DFT results

Calculations on a vacant As site close to the coherent, pseudomorphic Al0.25Ga0.75As/GaAs(001) interface (0.7 Å from interface 1 on the GaAs side, site with 4 Ga neighbors) with HSE06 hybrid DFT (remark: one site in one model; the defect moves or rebonds away from this site; this method missed its lab check) yield an a_iso (69Ga, atom with the most spin, q = -2) of -156.6 MHz.
With HSE06 hybrid DFT, we obtain for an As vacancy with added O near the interface of Al2O3 on As-terminated In0.5Ga0.5As(001) (1.1 Å into the In0.5Ga0.5As from interface 1, the upper As-terminated (001) face of In0.5Ga0.5As against Al2O3) (remark: one site in one model; this method missed its lab check) an a_iso (69Ga, atom with the most spin, q = 0) of 2019.9 MHz.
Calculations on Ga replacing As near the interface between a HfO2 overlayer and GaAs(110) (distance into GaAs from interface 1 of 1.1 Å, interface 1 being the upper (110) face of GaAs against HfO2, neighbours 3 Ga + 1 Hf) with HSE06 hybrid DFT (remark: one site in one model; this method missed its lab check) yield an a_iso (69Ga, atom with the most spin, q = -1) of 383.7 MHz.
Calculations on an N vacancy near the interface of Si3N4 on the polar faces of Al0.25Ga0.75N (distance into Al0.25Ga0.75N from interface 1 of 1.4 Å, interface 1 being the metal-polar (0001) face of Al0.25Ga0.75N against Si3N4, neighbours 4 Ga) with HSE06 hybrid DFT (remark: one site in one model; this method missed its lab check) yield an a_iso (69Ga, atom with the most spin, q = +2) of 10.4 MHz.
With HSE06 hybrid DFT, we obtain for an N vacancy with added F near the Al2O3/GaN(0001) interface (6.2 Å from the Al2O3/N-face GaN(000-1) interface (interface 2), on the GaN side) (remark: one site in one model; this method missed its lab check) an a_iso (69Ga, atom with the most spin, q = +1) of 1901.7 MHz.